hydroxylated anatase TiO₂(001) surface with a terminal OH density of 4.7 nm⁻², reaction O-Ti(OiPr)3* + O3 → O-Ti(OiPr)2(OCMe2-OOOH)* (oxidant's insertion; following O-H* + Ti(OiPr)4 → O-Ti(OiPr)3* + iPrOH; the grafted Ti is bonded to one O and one OH of the surface), slab model with a 1.28 nm² lateral cell by rev-vdW-DF2//r2SCAN+rVV10 (remark: not checked against measurements) -> adsorption energy prior to reaction, negative for binding -0.32 eV, reaction energy relative to the separated reactants -2.31 eV
gas-phase dissociative ionization e⁻ + SiH2Me2 → SiH2Me⁺ + CH3 + 2 e⁻ by r2SCAN-D4//ωB97X-D3(BJ) (remark: not checked against measurements) -> 0 K thermochemical threshold energy 11.03 eV
non-crystalline In-Ga oxide of metal composition In:Ga = 3:1, O atom (bonded to 1 In and 2 Ga; 3.20 Å from the defect) at interstitial H (charge -1; as H on metal; nearest metals Ga at 1.5 Å, Ga at 3.0 Å, In at 3.0 Å, Ga at 3.1 Å and Ga at 3.2 Å) by LAK on r2SCAN geometries (remark: such values missed their lab check; a learned potential made the glass; usually not the lowest form at this charge) -> electric quadrupole coupling constant C_Q of the O-17 nucleus 5.36 MHz
amorphous SiOCN network in which 11% of the atoms are hydrogen (simulation cell Si₄₀O₄₀N₁₈C₁₀H₁₄), one Ar atom, at the migration bottleneck of one glass model, inside a ring with 7 Si, 2 N and 5 O members, centred 1.81 Å from the nearest atom before gas insertion, tightest contact 2.50 Å from guest Ar to host O by transition-state theory on r2SCAN+rVV10 (remark: not checked against measurements; the glass is a bond-switching model; may hold only below about 10^5 Pa; uncertain by an order of magnitude or more; a real film may be far more permeable) -> base-10 logarithm of the gas permeability of that cell in mol/(m·s·Pa) at 25 °C in the dilute limit -59.2